DFT results

crystal & space group & case & method & remark & ΔEB(Y 3d) relative to Y_Hf (q = -1) [eV] & initial-state term of ΔEB(Y 3d) (reference: Y on the Hf site, defect charge -1) [eV] & final-state relaxation contribution to the Y 3d BE shift (reference: Y on the Hf sublattice at charge -1) [eV] \\
\hline
monoclinic HfO2 & No. 14 & substitutional yttrium on the hafnium site neighboring substitutional tantalum on the hafnium site (YHf–TaHf), charge 0, atom: Y with 7 O at 2.16 to 2.33 Å, part of the defect & r²SCAN ΔSCF & such values missed their lab check, which had only other elements & 0.30 & 0.31 & -0.01 \\